Computed values

## MgFeSi4O10 (space group No. 130)
HSE06 results
size of the largest magnetic moment inside any iron atomic sphere: 3.48 μ_B

## Mg2MnO3 (space group No. 164)
HSE06 results
size of the largest magnetic moment inside any manganese atomic sphere: 4.24 μ_B

## MoPO4 (space group Cmcm)
HSE06 results
size of the largest magnetic moment inside any molybdenum atomic sphere: 1.74 μ_B

## SrCoRhGe2 (space group I-4m2)
HSE06 results
size of the largest magnetic moment inside any cobalt atomic sphere: 1.65 μ_B

## Ag6Mn3Cl14 (space group P3)
HSE06 results
size of the largest magnetic moment inside any manganese atomic sphere: 4.49 μ_B
size of the largest magnetic moment inside any silver atomic sphere: 0.16 μ_B

## GdCrSO6 (space group No. 163)
HSE06 results
size of the largest magnetic moment inside any gadolinium atomic sphere: 6.88 μ_B
size of the largest magnetic moment inside any chromium atomic sphere: 2.40 μ_B

## BiIn2RuO8 (space group No. 65)
HSE06 results
size of the largest magnetic moment inside any ruthenium atomic sphere: 0.59 μ_B

## TiNb2Se4S2 (space group R3m)
HSE06 results
size of the largest magnetic moment inside any niobium atomic sphere: 0.59 μ_B